Q: What does PW6B95-D3(BJ)//ωB97X-D3(BJ) give for the gas-phase adduct of Si(CH<sub>3</sub>)(OH)<sub>3</sub> with H<sub>2</sub>O preceding protonolysis to Si(OH)<sub>4</sub> and CH<sub>4</sub> (singlet) (remark: not checked against measurements)?
A: The enthalpy relative to the separated reactants at 298 K is -28.5 kJ/mol.

Task: estimate the r²SCAN-D4//ωB97X-D3(BJ) result for the product complex of the gas-phase ligand exchange RhF6 + SiH3N(CH3)2 → Rh(N(CH3)2)F5 + SiH3F (quartet) (remark: not checked against measurements).
Answer: enthalpy relative to the separated reactants at 298 K -297.1 kJ/mol

Task: estimate the PW6B95-D3(BJ)//ωB97X-D3(BJ) result for the reactant complex of the gas-phase abstraction Pt(CH3)2(CO)2 + Cl → Pt(CH2)(CH3)(CO)2 + HCl (doublet) (remark: not checked against measurements).
Answer: enthalpy relative to the separated reactants at 298 K -101.5 kJ/mol

Q: What does r²SCAN-D4//ωB97X-D3(BJ) give for an intermediate of the gas-phase ligand exchange PtH(CH3)(cod) + SiH4 → PtH2(cod) + SiH3CH3 (singlet, whose only reacting bonds are the old Pt-C and the new Pt-H; cod: 1,5-cyclooctadiene) (remark: not checked against measurements)?
A: The enthalpy relative to the separated reactants at 298 K is -16.9 kJ/mol.